Calculated properties

Within PET-MAD-S 1.6+D3(BJ) (machine-learned potential), CI4 in Fdd2 is found to have a volume of 38 Å³ per atom.
Within DFT (PBEsol), Hf$_{3}$Si in Cmcm is found to have a volume of 19 Å³ per atom.
B$_{6}$NP$_{5}$ in Pmm2 (+3% (001) biaxial strain) was studied in TASK, where its average electron effective mass equals 0.33 mₑ.
Within r2SCAN+rVV10, Nb$_{2}$C (niobium hemicarbide) in P$\bar{3}$m1 ([1$\bar{1}$00], [11$\bar{2}$0] shear strain component = +2.4%) is found to have a density of states within about 0.2 eV of the Fermi energy of 0.333 states/eV per atom and an average electron speed at the Fermi level of 3.260 10⁵ m/s.
Within DFT (PBEsol), Li$_{2}$HgSnS$_{2}$Te$_{2}$ in C2 is found to have a relative energy E$_{rel}$ (reference: Fmm2 ordering) of -12.34 meV per atom.
TaRhCoZn in F$\bar{4}$3m (+1.2% (110) biaxial strain) was studied in TM, where its density of states within about 0.2 eV of the Fermi energy equals 0.406 states/eV per atom, its average electron speed at the Fermi level equals 2.940 10⁵ m/s, its spin polarization near the Fermi level equals 91.43 % and its highest spin magnetic moment among all atomic sites equals 0.966 Bohr magnetons.
Within DFT (PBEsol), Ba$_{6}$SnO$_{8}$ in Fm$\bar{3}$m (lattice parameters set to Sr$_{6}$SnO$_{8}$ values) is found to have a Poisson's ratio (Voigt–Reuss–Hill average) of 0.375, a longitudinal acoustic velocity (polycrystalline average) of 5.658 km s⁻¹, a transverse sound velocity v$_{t}$ of the polycrystalline aggregate of 2.531 km s⁻¹ and a θ$_{D}$ from the mean sound velocity of 329.6 K.
Within r2SCAN meta-GGA, NaTi$_{2}$Cl$_{6}$ in P$\bar{3}$1m is found to have a volume of 24 Å³ per atom.